DFT results

| Formula | Space group | Method | low-frequency dielectric constant |
|---|---|---|---|
| SrLaFeSnO6 | Pc | r2SCAN+U and HSE06 | 23.1 |